Computed values

ordered AgIn₀.₅Ga₀.₅Te₂ (No. 82), holes / r2SCAN with spin–orbit coupling (remark: The undoped crystal's own electrons and holes change the coefficient by 10 μV/K or more up to 10¹⁸ per cm³ at 600 K and up to 10¹⁹ at 900 K, and the second set's often at heavier doping and lower temperature too. Those values hang on the gap, and on giving electrons and holes the same relaxation time. r2SCAN usually makes a gap too narrow. HSE06 gives these bands a gap of 0.93 eV) / Seebeck coefficient at 300 K and a carrier concentration of 1e+18 cm⁻³: 412 μV K⁻¹ / Seebeck coefficient at 300 K and a carrier concentration of 1e+19 cm⁻³: 234 μV K⁻¹ / Seebeck coefficient at 300 K and a carrier concentration of 1e+20 cm⁻³: 102 μV K⁻¹ / Seebeck coefficient at 300 K and a carrier concentration of 1e+21 cm⁻³: 32 μV K⁻¹
barium zirconium titanium oxide Ba₃Zr₂TiO₉ (No. 164), holes / r2SCAN with spin–orbit coupling / Seebeck coefficient at 300 K and a carrier concentration of 1e+18 cm⁻³: 742 μV K⁻¹ / Seebeck coefficient at 300 K and a carrier concentration of 1e+19 cm⁻³: 544 μV K⁻¹ / Seebeck coefficient at 300 K and a carrier concentration of 1e+20 cm⁻³: 347 μV K⁻¹ / Seebeck coefficient at 300 K and a carrier concentration of 1e+21 cm⁻³: 161 μV K⁻¹
Al(TeO₃)F (No. 14), holes / HSE06 with spin–orbit coupling / Seebeck coefficient at 300 K and a carrier concentration of 1e+18 cm⁻³: 632 μV K⁻¹ / Seebeck coefficient at 300 K and a carrier concentration of 1e+19 cm⁻³: 434 μV K⁻¹ / Seebeck coefficient at 300 K and a carrier concentration of 1e+20 cm⁻³: 240 μV K⁻¹ / Seebeck coefficient at 300 K and a carrier concentration of 1e+21 cm⁻³: 80 μV K⁻¹
SrMgO2 (Pnma), holes / r2SCAN with spin–orbit coupling / Seebeck coefficient at 300 K and a carrier concentration of 1e+18 cm⁻³: 727 μV K⁻¹ / Seebeck coefficient at 300 K and a carrier concentration of 1e+19 cm⁻³: 529 μV K⁻¹ / Seebeck coefficient at 300 K and a carrier concentration of 1e+20 cm⁻³: 332 μV K⁻¹ / Seebeck coefficient at 300 K and a carrier concentration of 1e+21 cm⁻³: 140 μV K⁻¹